wurtzite GaAs in P63mc, -0.75% biaxial strain in the (0001) plane | Tersoff (force field) | energy relative to the unstrained cell 1.112 meV/atom | mean in-plane stress, positive in tension -1.059 GPa